Computed values

β-Ga2O3 (C2/m) with Ta on 2.5% of the Ga sites (9.5×10²⁰ cm⁻³), periodic array of neutral dopants, site beside 6 O, at the undoped r2SCAN lattice, site symmetry m, no spin-orbit coupling
functional: TASK on r²SCAN geometries
remark: not checked against measurements
Ē_d,maj − EV of the lowest Ta d level in the CB: 5.17 eV
E_min(Ta d, majority spin, CB) − E_VBM: 5.16 eV
top of the lowest majority-spin Ta d level in the conduction band above the valence band edge: 5.19 eV
electron filling of the lowest-lying majority-spin tantalum d level within the conduction band: 0.0 %
Ta contribution to the lowest Ta d level in the conduction band, majority-spin channel: 72 %

tantalum-doped GeO2 in the rutile (P42/mnm) structure (Ta on 2.08% of Ge sites, 7.5×10²⁰ Ta atoms per cm³), neutral dopants on a regular lattice, r2SCAN cell of the dopant-free crystal, SOC off
functional: LAK on r²SCAN geometries
remark: not checked against measurements; dopant states pin the Fermi level, so the carrier count is an estimate
Ē_d,maj − EV of the lowest Ta d level in the CB: 3.06 eV
E_min(Ta d, majority spin, CB) − E_VBM: 3.06 eV
top of the lowest majority-spin Ta d level in the conduction band above the valence band edge: 3.07 eV
electron filling of the lowest-lying majority-spin tantalum d level within the conduction band: 93 %
Ta contribution to the lowest Ta d level in the conduction band, majority-spin channel: 77 %